Computed values

crystal, case, functional, remark, result
"free-standing ZrO2 slab (parent phase: antipolar orthorhombic Pbca, orientation: (211), cation layers: 5)", "hkl for a 10.1 × 5.3 × 5.1 Å cell, ε_biax = -3%, bare", r²SCAN+rVV10, not checked against measurements, average bond length d_avg of surface O coordinated to 2 metal atoms 2.00 Å; avg. Bader charge of surface O (CN = 2) -1.26 e; average bond length d_avg of surface O coordinated to 3 metal atoms 2.15 Å; avg. Bader charge of surface O (CN = 3) -1.33 e; average bond length d_avg of surface O coordinated to 4 metal atoms 2.18 Å; avg. Bader charge of surface O (CN = 4) -1.35 e
freestanding TiO2 thin film with (100) surfaces and 6 cation layers derived from the orthorhombic α-PbO2-type structure (Pbcn), "indexed in a 4.5 × 5.5 × 4.9 Å basis, double-sided H2O adsorption, 1 per side per 27 Å² cell", r²SCAN+rVV10, not checked against measurements, average bond length d_avg of surface O coordinated to 2 metal atoms 1.83 Å; avg. Bader charge of surface O (CN = 2) -1.05 e; average bond length d_avg of surface O coordinated to 3 metal atoms 1.97 Å; avg. Bader charge of surface O (CN = 3) -1.17 e; average bond length d_avg between surface OH and its 1 coordinating cation 1.85 Å; mean Bader charge of surface μ_1-OH -0.57 e